First-principles data

Q: What does r2SCAN+U+rVV10 give for Sr4Mn2NCl9 [P-421m]?
A: The density is 3.23 g/cm³ and the energy above competing phases is 47 meV/atom.